First-principles data

Q: What does r²SCAN give for the (01-15) surface of Hf2NiAl3 (space group R-3m) (no spin)?
A: The surface formation energy is 2.12 J m⁻².

Q: What does r²SCAN give for the (10-11) surface plane of trigonal Ca7GeRu16O48 (space group P31m)?
A: The surface formation energy is 0.90 J m⁻².

Task: estimate the r²SCAN result for the (001) surface of Fe3Pd13 (space group P4/mmm).
Answer: surface formation energy 1.68 J m⁻²

Task: estimate the r2SCAN+rVV10 result for the (010) surface of Pr12Si5Se28 (space group P1) (remark: may be polar).
Answer: surface formation energy 0.72 J m⁻²

Q: What does r²SCAN give for the (001) surface of Cd5TeSe4 (space group I-4m2)?
A: The surface formation energy is 0.41 J m⁻².

Q: What does r2SCAN+rVV10 give for the (20-21) surface plane of hexagonal tungsten tetraboride (space group P63/mmc)?
A: The surface formation energy is 3.36 J m⁻².

Q: What does r²SCAN give for the (110) surface plane of tetragonal Fe5Al3B2 (space group P4/mbm)?
A: The surface formation energy is 2.00 J m⁻².

Q: What does r²SCAN give for the (001) surface plane of tetragonal AuSn3Se2 (space group I4/mmm)?
A: The surface formation energy is 0.20 J m⁻².

Task: estimate the r²SCAN result for the (111) surface plane of cubic Ti3Zn3C (space group Fd-3m).
Answer: surface formation energy 1.98 J m⁻²

Q: What does r²SCAN give for the (110) surface plane of monoclinic LiCu3Ru2O6 (space group C2/m) (remark: may be polar)?
A: The surface formation energy is 1.12 J m⁻².

Q: What does r2SCAN+D4 give for the (10-2) surface plane of monoclinic AgHgBr3 (space group P21/m) (remark: perhaps lowered by a distortion)?
A: The surface formation energy is 0.18 J m⁻².

Task: estimate the r2SCAN+rVV10 result for the (31-2) surface plane of monoclinic Sc4Te4Se (space group C2/m).
Answer: surface formation energy 0.53 J m⁻²

Task: estimate the r²SCAN result for the (130) surface plane of orthorhombic Pr2Pt3 (space group Cmce).
Answer: surface formation energy 1.23 J m⁻²

Task: estimate the r2SCAN+rVV10 result for the (201) surface plane of monoclinic Cd2Si2SbP3 (space group C2).
Answer: surface formation energy 0.82 J m⁻²

Task: estimate the r²SCAN result for the (110) surface plane of tetragonal Ti4NbSiSb2 (space group I4/mcm).
Answer: surface formation energy 1.54 J m⁻²

Task: estimate the r²SCAN result for the (210) surface plane of antiperovskite La3AlN.
Answer: surface formation energy 1.04 J m⁻²